Calculated properties

3C-SiC (F-43m), O on C's site next to a vacancy of C, 3C polytype, charge +1, spin 1/2, about Cs symmetry
functional: DD-PBE0 on HSE06 geometries
net spin on all the C atoms: 0.36 electrons
net spin on all the O atoms: 0.00 electrons
net spin on all the Si atoms: 0.64 electrons

Si(100)-2×1 saturated with one OH and one H per dimer (OH groups aligned on one side of the row), band of the umbrella of CH3 bonded to Si (3 modes per cell) at the reacting site after the step O-H* + SiMe3(NMe2) → O-SiMe3* + HNMe2, 1.2 nm² cell
functional: r2SCAN+rVV10
remark: not checked against measurements; this method's intensities are noisy on Si and Ge, and weak ones by twofold or more; the product may have lower forms
infrared intensity (per cell, field normal to the surface): 17 km/mol

gaseous V(SiH3)3, name: tris(silyl)vanadium
functional: binary-encounter-Bethe (BEB) theory on Hartree-Fock orbitals with an ωB97M-V threshold
remark: not checked against measurements; Hartree-Fock's electronic state may differ from DFT's
peak total electron-impact ionization cross section: 17.5 Å²
electron energy at the peak of the ionization cross section: 61 eV

amorphous mixed oxide of indium, gallium and zinc in the atomic proportions 2:1:1, O atom (bonded to 1 In and 2 Ga at 1.80 to 2.02 Å), defect-free, quenched sample 4
functional: r2SCAN with semicore states
remark: such values missed their lab check; a learned potential made the glass
quadrupole coupling C_Q of ¹⁷O: 4.64 MHz